Computed values

With optB86b-vdW on r2SCAN geometries, we obtain for an antimony substitutional on nickel in Ni<sub>2</sub>Al<sub>3</sub> (P-3m1) (remark: not checked against measurements; may not be converged with the cell's size) a solution energy (against bulk Sb and bulk Ni) of 3.51 eV.
With DD-PBE0 on r2SCAN geometries, we obtain for an Co atom dissolved interstitially in amorphous Na<sub>2</sub>Si<sub>2</sub>O<sub>5</sub> (charge q = -1, E<sub>F</sub> − E<sub>VBM</sub> = E<sub>g</sub>/2, mean of the per-cell minimum-energy sites) (remark: not checked against measurements; a learned potential made the glass) a solution energy (against a free Co atom) of 1.76 eV.
With DFT-r2SCAN, we obtain for an Ir atom dissolved interstitially in amorphous ZrSiO<sub>4</sub> (charge q = +3, E<sub>F</sub> − E<sub>VBM</sub> = E<sub>g</sub>/2, mean of the per-cell minimum-energy sites) (remark: not checked against measurements; a learned potential made the glass) a solution energy (against bulk Ir) of 4.11 eV and a solution energy (against a free Ir atom) of -3.00 eV.
Calculations on one N2 molecule in borosilicate glass with four B to 15 Si (modelled as Si30B8O72) (at one cell's lowest site, centred 3.52 Å from the nearest atom of the undisturbed glass, closest contact N to O 3.24 Å) with r2SCAN+rVV10 (remark: not checked against measurements; the glass is a bond-switching model) yield a solution energy (from the free gas, negative if bound) of -0.32 eV and a zero-point correction to the solution energy of 0.02 eV.
Calculations on interstitial antimony in iridium oxide (IrO<sub>2</sub>) (P4<sub>2</sub>/mnm) with PBEsol on r2SCAN geometries (remark: not checked against measurements; it pushes an atom of Ir off its site) yield a solution energy (against bulk Sb) of 5.32 eV.
Calculations on a substitutional beryllium impurity in silver (Ag) (Fm-3m) with optB86b-vdW on r2SCAN geometries (remark: not checked against measurements) yield a solution energy (against bulk Be) of 0.90 eV.
Calculations on a lithium substitutional on ruthenium in Ru<sub>2</sub>Al<sub>3</sub> (I4/mmm) (Δμ<sub>i</sub> ≤ 0 and vacancy E<sub>f</sub> ≥ 0 as the only bounds on the rich limits, no limits from other compounds) with PBEsol on r2SCAN geometries (remark: not checked against measurements) yield a solution energy (Ru-rich, Li from bulk Li) of 1.38 eV and a solution energy (Al-rich, Li from bulk Li) of -0.29 eV.
With DFT-r2SCAN, we obtain for O at a vacancy trap on the Ru sublattice of RuTi (Pm-3m) (O coordination: 1 Ru + 4 Ti, incl. E<sub>f</sub> of the Ru vacancy, μ_O from O<sub>2</sub>(g), μ_Ru from elemental Ru) (remark: not checked against measurements) a solution energy (without zero-point energy) of -1.24 eV and a solution energy (with zero-point energy) of -1.20 eV.
Calculations on Ar at a vacancy trap on the Al sublattice of titanium trialuminide (TiAl<sub>3</sub>) (I4/mmm) (lowest of the inequivalent Al sites, Ar coordinated by 4 Ti and 8 Al, vacancy formation included, Ar from Ar gas, removed Al referenced to the pure element) with DFT-r2SCAN (remark: not checked against measurements) yield a solution energy (without zero-point energy) of 6.29 eV and a solution energy (with zero-point energy) of 6.33 eV.
Calculations on Ir on N's site in WN (Pm-3m) (rich limits set by the pure elements or spontaneous vacancies, ignoring other compounds) with PBEsol on r2SCAN geometries (remark: not checked against measurements) yield a solution energy (W-rich, Ir from bulk Ir) of 3.25 eV and a solution energy (N-rich, Ir from bulk Ir) of 4.34 eV.
With PBEsol on r2SCAN geometries, we obtain for Zn on Si's site in IrSi (Pnma) (rich limits set by the pure elements or spontaneous vacancies, ignoring other compounds) (remark: not checked against measurements) a solution energy (Ir-rich, Zn from bulk Zn) of 0.25 eV and a solution energy (Si-rich, Zn from bulk Zn) of 1.71 eV.
Calculations on interstitial chlorine in titanium aluminide (TiAl) (P4/mmm) (lowest-energy site, Cl coordinated by 1 Al and 4 Ti, host Al atoms pushed off their lattice sites, referenced to Cl<sub>2</sub> gas) with PBEsol on rescaled r2SCAN geometries (remark: not checked against measurements; run without spin, though r2SCAN would give the crystal moments) yield a solution energy (without zero-point energy) of 1.58 eV and a solution energy (with zero-point energy from r2SCAN) of 1.63 eV.
With PBEsol on r2SCAN geometries, we obtain for an extra Ir atom in amorphous Y2O3 (charge -1, Fermi level at mid-gap, mean over cells' lowest sites) (remark: not checked against measurements; a learned potential made the glass) a solution energy (against bulk Ir) of 3.02 eV and a solution energy (against a free Ir atom) of -5.35 eV.
Calculations on Cd on Ru's site in RuSi (Pm-3m) (rich limits set by the pure elements or spontaneous vacancies, ignoring other compounds) with PBEsol on r2SCAN geometries (remark: not checked against measurements; may not be converged with the cell's size) yield a solution energy (Ru-rich, Cd from bulk Cd) of 4.18 eV and a solution energy (Si-rich, Cd from bulk Cd) of 3.25 eV.
With PBEsol on r2SCAN geometries, we obtain for a sodium substitutional on titanium in dititanium nitride (Ti<sub>2</sub>N) (P4<sub>2</sub>/mnm) (remark: not checked against measurements) a solution energy (against bulk Na and bulk Ti) of 3.98 eV.
Calculations on Ge on N's site in TaN (P-62m) (rich limits set by the pure elements or spontaneous vacancies, ignoring other compounds) with RPBE on r2SCAN geometries (remark: not checked against measurements; may not be converged with the cell's size) yield a solution energy (Ta-rich, Ge from bulk Ge) of 4.46 eV and a solution energy (N-rich, Ge from bulk Ge) of 6.43 eV.
Calculations on a potassium substitutional on aluminum in purple plague (AuAl<sub>2</sub>) (Fm-3m) (Δμ<sub>i</sub> ≤ 0 and vacancy E<sub>f</sub> ≥ 0 as the only bounds on the rich limits, no limits from other compounds) with DFT-r2SCAN (remark: not checked against measurements; may not be converged with the cell's size) yield a solution energy (Au-rich, K from bulk K) of 2.59 eV and a solution energy (Al-rich, K from bulk K) of 3.32 eV.
Calculations on Br at a vacancy trap on the Al sublattice of IrAl (Pm-3m) (Br adjacent to 8 Ir and 6 Al, including the cost of creating the vacancy, HBr as Br source with H<sub>2</sub> as by-product, elemental reservoir for the removed Al) with PBEsol on rescaled r2SCAN geometries (remark: not checked against measurements; the real crystal is probably full of vacancies, unlike this ideal one) yield a solution energy (without zero-point energy) of 6.49 eV and a solution energy (with zero-point energy from r2SCAN) of 6.49 eV.
With r2SCAN on r2SCAN+rVV10 geometries, we obtain for one Kr atom in amorphous HfAl2O5 (at one cell's lowest site, centred 0.84 Å from the nearest atom of the undisturbed glass, closest contact Kr to O 2.70 Å) (remark: not checked against measurements; a learned potential made the glass; bonds of the glass change) a solution energy (from the free gas, negative if bound) of 1.85 eV.
With r2SCAN+rVV10 on rescaled r2SCAN geometries, we obtain for interstitial phosphorus in platinum dialuminide (PtAl<sub>2</sub>) (Fm-3m) (energetically preferred kick-out site, P on the Pt site with the Pt atom pushed off-lattice, P coordinated by 8 Al, PH<sub>3</sub> as P source, H<sub>2</sub> as by-product) (remark: not checked against measurements; the lowest interstitial has a host atom off its site, which may take a high barrier to reach; in the undisturbed crystal it would dissolve less, bind to vacancies much more strongly and perhaps move faster) a solution energy (without zero-point energy) of -0.18 eV and a solution energy (with zero-point energy from r2SCAN) of -0.38 eV.
Calculations on a nickel substitutional on niobium in niobium trialuminide (NbAl<sub>3</sub>) (I4/mmm) (Δμ<sub>i</sub> ≤ 0 and vacancy E<sub>f</sub> ≥ 0 as the only bounds on the rich limits, no limits from other compounds) with RPBE on r2SCAN geometries (remark: not checked against measurements) yield a solution energy (Nb-rich, Ni from bulk Ni) of 1.26 eV and a solution energy (Al-rich, Ni from bulk Ni) of -0.42 eV.
With r2SCAN on r2SCAN+rVV10 geometries, we obtain for one Ar atom in amorphous La2Si2O7 (at one cell's lowest site, centred 2.22 Å from the nearest atom of the undisturbed glass, closest contact Ar to O 2.84 Å) (remark: not checked against measurements; a learned potential made the glass; bonds of the glass change) a solution energy (from the free gas, negative if bound) of 0.69 eV.
Calculations on one H2 molecule in a-ZrSiO<sub>4</sub> (at the minimum-energy site of one simulation cell, centre 2.33 Å from the closest atom of the guest-free glass, closest contact H···O = 2.07 Å) with PBE0-D3(BJ) on r2SCAN+rVV10 geometries (remark: not checked against measurements; a learned potential made the glass) yield a solution energy (from the free gas, negative if bound) of -0.15 eV.
Calculations on an Na atom dissolved interstitially in amorphous ZrB<sub>2</sub> (relaxed from the largest voids, site-averaged) with DFT-r2SCAN (remark: not checked against measurements; a learned potential made the glass) yield a solution energy (against bulk Na) of 2.07 eV.